{"compound": "thorium dodecaboride", "space_group": "#225", "method": "isotropic Eliashberg theory in r2SCAN", "isotropic Eliashberg T_c [K]": 0.0}